DFT results

r2SCAN run on MoIrNi in P21/m, -1% biaxial strain in the (001) plane finished: longest distance from Ni to its first shell of neighbours = 2.810 Å, strain normal to the (001) plane = 1.022 %
PBEsol run on Pd3CoPtNi5 intermetallic in #6, biaxially strained by -1.5% in the (001) plane finished: longest distance from Ni to its first shell of neighbours = 2.702 Å, strain normal to the (001) plane = 1.504 %
r2SCAN run on SrIrNi intermetallic in #74, under uniaxial strain of -1.6% in the [100] direction finished: longest distance from Ni to its first shell of neighbours = 2.701 Å, mean transverse strain = 0.638 %
r2SCAN run on NiAg5In4 in C2/m, +2.4% biaxial strain in the (001) plane finished: longest distance from Ni to its first shell of neighbours = 2.731 Å, strain normal to the (001) plane = -2.304 %
r2SCAN run on MnFe3Pd3Ni intermetallic in #25, biaxially strained by +1.6% in the (001) plane finished: longest distance from Ni to its first shell of neighbours = 2.767 Å, strain normal to the (001) plane = -1.124 %
PBEsol run on FeCoNi6 intermetallic in #63, biaxially strained by -0.5% in the (010) plane finished: longest distance from Ni to its first shell of neighbours = 2.477 Å, strain normal to the (010) plane = 0.587 %
PBEsol run on Mn3Fe2Ni2 intermetallic in #44, at 10 gigapascals (remark: doubtful) finished: longest distance from Ni to its first shell of neighbours = 2.452 Å, change in volume = -4.814 %
r2SCAN run on TiNiCu2 intermetallic in #11, biaxially strained by +1% in the (001) plane finished: longest distance from Ni to its first shell of neighbours = 2.863 Å, strain normal to the (001) plane = -0.802 %
r2SCAN run on nickel palladium germanide (Ni2Pd4Ge3) in #38 finished: longest distance from Ni to its first shell of neighbours = 3.165 Å
PBEsol run on Fe3PtNi4 intermetallic in #47, under uniaxial strain of -1% in the [100] direction finished: longest distance from Ni to its first shell of neighbours = 2.578 Å, mean transverse strain = 0.281 %
r2SCAN run on hafnium zirconium nickel arsenide (HfZrNi8As4) in #65, biaxially strained by -2% in the (100) plane finished: longest distance from Ni to its first shell of neighbours = 2.607 Å, strain normal to the (100) plane = 2.221 %
r2SCAN run on nickel silver tin antimonide (Ni3AgSn2Sb) in #8, biaxially strained by +3% in the (100) plane finished: longest distance from Ni to its first shell of neighbours = 2.836 Å, strain normal to the (100) plane = -3.502 %
PBEsol run on Co10NiPtAl4 intermetallic in #44, under uniaxial strain of -4.5% in the [100] direction finished: longest distance from Ni to its first shell of neighbours = 2.575 Å, mean transverse strain = 1.573 %
r2SCAN run on NbWRuNi5 intermetallic in #25 finished: longest distance from Ni to its first shell of neighbours = 2.661 Å
PBEsol run on Co2PtNi intermetallic in #38 finished: longest distance from Ni to its first shell of neighbours = 2.653 Å
r²SCAN+rVV10 run on NiPS3 in #12, under uniaxial strain of +3% in the [100] direction finished: longest distance from Ni to its first shell of neighbours = 2.487 Å, mean transverse strain = -0.538 %